Simulation summary

## the reaction hfac* → CF2C(O)CHC(CF3)O* + F* on Ru(0001), hfac: hexafluoroacetylacetonate
optB88-vdW//rev-vdW-DF2 results
remark: the same calculation in rev-vdW-DF2 missed its lab check
activation barrier relative to the adsorbed reactant: 0.65 eV